Calculated properties

ordered Sn₀.₂₅Si₀.₇₅ [Cm, No. 8]; vdW-DF3-opt2; ΔHf: 0.11 eV per atom
Y-Mn-Ir-Al compound YMnIr₂Al [I4̄m2, No. 119]; BEEF-vdW (remark: not the ground state); net magnetization: 0.76 μB per atom
Pd3In [Pm-3m], +1.5% biaxial strain in the (111) plane, other dimensions held; OFR2; DOS within ~0.2 eV of EF: 0.828 states/eV per atom; mean Fermi speed: 3.461 10⁵ m/s; energy relative to the unstrained structure: 7.920 meV atom⁻¹; direction-averaged in-plane stress σip (positive for tension): 5.210 GPa
gallium telluride Ga₂Te₅ [I4/m, No. 87], +2.25% [100] uniaxial strain; HSE06; lowest ω_opt(Γ) (< 0 if imaginary): 63.29 cm-1
SiSn [Pmma], at 8 GPa; r2SCAN0; V/N: 24.1 Å³ per atom
magnesium platinum silicide Mg₂PtSi [P6₃/mmc, No. 194], in the unit cell of Mg₂PtAl; r2SCAN-L; DOS within ~0.2 eV of EF: 0.246 states/eV per atom
ordered AgScS₀.₅Se₁.₅ [C2, No. 5]; r2SCAN; maximum phonon frequency at Γ (simulation cell): 342.8 cm-1
Nb-Co-Ga compound NbCo₂Ga [I4/mmm, No. 139]; PBEsol; DOS within ~0.4 eV of EF: 0.502 states/eV per atom; degree of spin polarisation around EF: 12.37 %; maximum phonon frequency at Γ (simulation cell): 252.7 cm-1; maximum atom-resolved spin moment: 1.012 μ_B
scandium zinc antimonide Sc₂ZnSb [Amm2, No. 38], in the unit cell of Y₂ZnSb; PBEsol; intrinsic resistivity at 300 K: 58.8 micro-ohm cm
ordered In₀.₂Ga₀.₆Al₀.₂N [R3m, No. 160]; r2SCAN; lowest ω_opt(Γ) (< 0 if imaginary): 68.97 cm-1
Ag-Y-Al compound AgYAl₄ [Immm, No. 71], in the unit cell of MgYAl₄; PBEsol; calculated VBM–CBM gap: 0.00 eV
W-Ru-Cu compound WRu₂Cu [Ama2, No. 40]; PBEsol; intrinsic resistivity at 300 K: 29.6 micro-ohm cm
B19 MoRh [Pmma], +1.5% shear strain between [100] and [001]; HSE06 (remark: without LO-TO splitting); top zone-centre optical mode: 236 cm-1
titanium vanadium nickel silicide TiVNi₂Si₄ [P4/mmm, No. 123]; LDA (VWN); net magnetization: 0.07 μB per atom
ordered Mg₀.₅Cd₀.₅MoN₂ [P3̄m1, No. 164]; PET-OMat-S (machine-learned potential); arithmetic mean of the Voigt and Reuss shear moduli: 96.28 GPa; Young's modulus (Voigt–Reuss–Hill average): 251.7 GPa; elastic stiffness coefficient c11: 437.5 GPa; elastic stiffness coefficient c12: 144.6 GPa; elastic stiffness coefficient c13: 97.17 GPa; elastic stiffness coefficient c33: 410.1 GPa
Ba2YAu5S6 [C2/m]; DD-r2SCANH; calculated VBM–CBM gap: 1.51 eV